At the r2SCAN+SOC level, HfNb3Ti2N6 (space group P3m1) shows an electronic DOS in a window of about ±0.4 eV centered on the Fermi energy of 0.336 states/eV per atom.

At the LDA level, Co3Al2Ga (space group P-3m1, no. 164) shows an electronic DOS in a window of about ±0.4 eV centered on the Fermi energy of 0.555 states/eV per atom.

According to r2SCAN+D3(BJ), Hf2VMoGa2 (space group P-4m2) has an electronic DOS in a window of about ±0.4 eV centered on the Fermi energy of 0.614 states/eV per atom and a formation energy referenced to the P4/nmm phases of HfVGa and HfMoGa of -29.38 meV atom⁻¹.

According to AM05, SrLuCo4Ge4 (space group Cmmm, no. 65) has an electronic DOS in a window of about ±0.4 eV centered on the Fermi energy of 0.687 states/eV per atom and a formation energy referenced to the I4/mmm phases of LuCo2Ge2 and SrCo2Ge2 of 25.78 meV atom⁻¹.

According to r²SCAN, NbMo2W (space group Ama2, no. 40) has an electronic DOS in a window of about ±0.4 eV centered on the Fermi energy of 0.689 states/eV per atom, a highest Γ-point phonon frequency of the simulation cell of 284.3 cm⁻¹ and a formation energy referenced to the Pm-3n phases of Nb3W and Mo3W of -29.54 meV atom⁻¹.

According to HSE06, AuZn (space group P4/nmm, no. 129) (on the lattice of AuAl) has an electronic DOS in a window of about ±0.4 eV centered on the Fermi energy of 0.297 states/eV per atom.

According to r2SCAN+rVV10, ScCoAgZn (space group Imm2) has an electronic DOS in a window of about ±0.4 eV centered on the Fermi energy of 0.444 states/eV per atom, a spin polarization around the Fermi energy of 12.61 % and a maximum local spin moment of 1.612 μ_B.

At the r²SCAN level, La2Rh (space group Pnnm) shows an electronic DOS in a window of about ±0.4 eV centered on the Fermi energy of 0.968 states/eV per atom, a direction-averaged ωp of 2.940 eV and an orientationally averaged ρλ figure of merit of 21.83 10⁻¹⁶ Ω m².

At the optB86b-vdW level, Zr2VMn (space group R-3m, no. 166) shows an electronic DOS in a window of about ±0.4 eV centered on the Fermi energy of 1.259 states/eV per atom and a maximum local spin moment of 1.770 μ_B.

At the LDA level, B1 cadmium monoxide shows an electronic DOS in a window of about ±0.4 eV centered on the Fermi energy of 0.305 states/eV per atom.

According to r²SCAN, Sr2Mg2Zn3AgSi4 (space group Cm) has an electronic DOS in a window of about ±0.4 eV centered on the Fermi energy of 0.230 states/eV per atom.

At the AM05 level, SrAg2 (space group C2/m, no. 12) shows an electronic DOS in a window of about ±0.4 eV centered on the Fermi energy of 0.385 states/eV per atom.

According to PBEsol, ZrTiTa4Mo6 (space group C2/m) (at 2.5 GPa) has an electronic DOS in a window of about ±0.4 eV centered on the Fermi energy of 0.976 states/eV per atom.

According to PBEsol, WAlS4 (space group Cmmm, no. 65) has an electronic DOS in a window of about ±0.4 eV centered on the Fermi energy of 0.530 states/eV per atom and a highest Γ-point phonon frequency of the simulation cell of 465.4 cm⁻¹.

At the r²SCAN level, Sr2Ni2Ru2SiGe3 (space group C2, no. 5) shows an electronic DOS in a window of about ±0.4 eV centered on the Fermi energy of 0.390 states/eV per atom, a highest Γ-point phonon frequency of the simulation cell of 408.9 cm⁻¹ and a formation energy referenced to the I-4m2 phases of SrNiRuGe2 and SrNiRuSi2 of -2.624 meV atom⁻¹.

According to HSE06, In3Al3N5Sb (space group Cm, no. 8) has an electronic DOS in a window of about ±0.4 eV centered on the Fermi energy of 0.082 states/eV per atom.

At the optB86b-vdW level, Zr3TiTa4Si4 (space group Amm2, no. 38) shows an electronic DOS in a window of about ±0.4 eV centered on the Fermi energy of 0.549 states/eV per atom.

At the PBEsol level, Ru4ZrGe3 (space group Im-3m, no. 229) shows an electronic DOS in a window of about ±0.4 eV centered on the Fermi energy of 0.335 states/eV per atom, a GH of 74.73 GPa, a Hill Young's modulus EH of 202.2 GPa, a highest Γ-point phonon frequency of the simulation cell of 271.7 cm⁻¹, a formation energy referenced to the Pm-3m phases of RuGe and RuZr of -25.46 meV atom⁻¹ and a polycrystalline Poisson's ratio ν (Hill average) of 0.352.

At the PBEsol level, Ta4P4Te3Se (space group C2) (remark: doubtful: it relaxed to a cell whose proportions differ from the given one's by over 8%) shows an electronic DOS in a window of about ±0.4 eV centered on the Fermi energy of 0.446 states/eV per atom, a GH of 74.33 GPa, a Hill Young's modulus EH of 185.7 GPa, a highest Γ-point phonon frequency of the simulation cell of 348.9 cm⁻¹, a formation energy referenced to the Immm phases of TaPSe and TaPTe of 15.57 meV atom⁻¹ and a polycrystalline Poisson's ratio ν (Hill average) of 0.249.

According to LDA, CoRhFeGa (space group Pmmm, no. 47) has an electronic DOS in a window of about ±0.4 eV centered on the Fermi energy of 0.904 states/eV per atom, a spin polarization around the Fermi energy of -50.45 % and a maximum local spin moment of 2.700 μ_B.

At the SCAN level, Ta4Al3GaB4 (space group Cm, no. 8) shows an electronic DOS in a window of about ±0.4 eV centered on the Fermi energy of 0.337 states/eV per atom.

At the PBEsol level, La4Ru4Si3Ge (space group I4mm) shows an electronic DOS in a window of about ±0.4 eV centered on the Fermi energy of 0.694 states/eV per atom, a GH of 41.35 GPa, a Hill Young's modulus EH of 105.5 GPa, a highest Γ-point phonon frequency of the simulation cell of 357.2 cm⁻¹, a formation energy referenced to the P4/nmm phases of LaRuGe and LaRuSi of 0.325 meV atom⁻¹ and a polycrystalline Poisson's ratio ν (Hill average) of 0.276.

According to OFR2, Sc6Bi2PS3 (space group C2/m) has an electronic DOS in a window of about ±0.4 eV centered on the Fermi energy of 0.430 states/eV per atom.

According to rev-vdW-DF2, Ni2SnPb7 (space group C2, no. 5) has an electronic DOS in a window of about ±0.4 eV centered on the Fermi energy of 0.586 states/eV per atom.